Simulation summary

| compound | space group | system | functional | bulk modulus [GPa] |
|---|---|---|---|---|
| NaYF4 | I41/amd | - | DFT-r2SCAN | 65 |
| PbMg(CO$_{3}$)$_{2}$ | R$\bar{3}$ | - | r²SCAN+rVV10 | 95 |
| ZrNbP | Pnma | - | DFT-PBE | 174 |
| GdScSi$_{2}$ | Pmmn | - | DFT-PBE | 90 |
| SrCuScTe3 | Cmcm | - | r²SCAN+rVV10 | 47 |
| Gd$_{2}$Hf$_{5}$B$_{10}$C$_{3}$ | Cmmm | - | DFT-r2SCAN | 215 |
| alpha-LiBO$_{2}$ | - | spin polarisation off | r²SCAN+rVV10 | 63 |
| Sc$_{3}$MgNi$_{2}$Si$_{4}$ | Cm | - | DFT-r2SCAN | 116 |